Simulation summary

| compound | symmetry | case | method | result |
|---|---|---|---|---|
| cubic ZrV4W | #216 | neutral missing tungsten atom, calculated in a cell of 24 atoms | TASK | density of states within about 0.4 eV of the Fermi energy 1.079 states/eV per atom |
| orthorhombic ordered Ta0.75Nb0.25P | #44 | neutral missing niobium atom, calculated in a cell of 32 atoms | HSE06 | density of states within about 0.4 eV of the Fermi energy 0.255 states/eV per atom |
| orthorhombic Hf2Zn3Ga | #25 | - | HSE12s | density of states within about 0.4 eV of the Fermi energy 0.352 states/eV per atom |
| rhombohedral NiCu | #166 | - | PBEsol | density of states within about 0.4 eV of the Fermi energy 1.053 states/eV per atom; DOS spin polarization near EF -39.83 %; highest spin magnetic moment among all atomic sites 0.448 μ_B |